Within RPBE, monoclinic Mo1 Si6 W2(100) in C2/m, monoclinic (11.7 Å thin film) is found to have a WF of 4.3 eV.